Computed values

Al2CS (P-4m2, no. 115), under +4.5% shear between [001] and [110]
functional: HSE06
calculated band-gap energy: 1.08 eV

ordered Sn0.4Ge0.6Se0.2Te0.8 (R3m, no. 160), (11-20) plane strained biaxially by -2.4%
functional: optB88-vdW
calculated band-gap energy: 0.16 eV

AuSn (P-6m2)
functional: HSE06
calculated band-gap energy: 0.00 eV
expt.: AuSn (B8_1, P63/mmc): band gap = 0 eV (a metal, no gap)

cesium lead fluoride (CsPb2F5) (I4/mmm, no. 139), +0.8% uniaxial strain parallel to [100]
functional: HSE06
calculated band-gap energy: 4.82 eV

molybdenum vanadium carbide (Mo2VC2) (R-3m, no. 166), at the lattice parameters of Ta2VC2
functional: r2SCAN+D3(BJ)
calculated band-gap energy: 0.00 eV

W-Mn-Fe-Al compound WMnFeAl (F-43m, no. 216)
functional: PBEsol
calculated band-gap energy: 0.00 eV

β-Ga2O3, (100) plane strained biaxially by +2.4%
functional: TM
calculated band-gap energy: 2.30 eV
expt.: unstrained Ga2O3 (C2/m): band gap = 4.9 eV (direct)

CsCaCO3F (P-6m2, no. 187)
functional: rSCAN
calculated band-gap energy: 4.86 eV

Cs2KRbAu2P2 (Pm)
functional: GW (G0W0 from r2SCAN)
calculated band-gap energy: 1.71 eV

lead telluride (PbTe) (P63/mmc, no. 194), +0.8% uniaxial strain parallel to [11-20]
functional: PBEsol0
calculated band-gap energy: 0.88 eV
expt.: unstrained PbTe (phase not stated): band gap = 0.29 eV (300 K, thermal band gap)

SrCaSF2 (I4mm, no. 107), (1,1) superlattice
functional: r2SCAN+D4
calculated band-gap energy: 3.90 eV

LiMgRhH6 (F-43m)
functional: TPSSh
calculated band-gap energy: 3.70 eV

YZnAs (P-6m2)
functional: optB88-vdW
calculated band-gap energy: 0.00 eV

Al-Hf-Zn compound AlHfZn4 (P6/mmm, no. 191)
functional: LDA
calculated band-gap energy: 0.00 eV

α-O (C2/m)
functional: HSE06+D3
calculated band-gap energy: 4.30 eV

hafnium tantalum titanium nitride (Hf2TaTi3N6) (R32, no. 155)
functional: WC
calculated band-gap energy: 0.00 eV

Pb3STe2 (I4/mmm, no. 139)
functional: GW (G0W0 from r2SCAN)
calculated band-gap energy: 0.72 eV

SbSe2S3F (P1, no. 1)
functional: evGW0@r2SCAN
calculated band-gap energy: 1.65 eV

CmCo2 (Fd-3m, no. 227), in the CmPt2 lattice
functional: PBEsol
calculated band-gap energy: 0.00 eV

Ag2HgSnSTe3 (Cm, no. 8), at p = 2 GPa
functional: CAM-B3LYP+SOC
calculated band-gap energy: 2.61 eV

Ta-Ga-Co compound TaGaCo2 (I4/mmm, no. 139)
functional: r2SCAN
calculated band-gap energy: 0.00 eV

ordered Nb0.75Ta0.25Mo (P4/mmm, no. 123)
functional: rMS-RPBEl
calculated band-gap energy: 0.00 eV

rock-salt TlBr (Fm-3m)
functional: SCAN
calculated band-gap energy: 2.48 eV
expt.: TlBr (Pm-3m): band gap = 2.7 eV

ordered BaGaTa0.5Nb0.5O5 (P-1, no. 2), (001) plane strained biaxially by +2.4%
functional: HSE06
calculated band-gap energy: 4.61 eV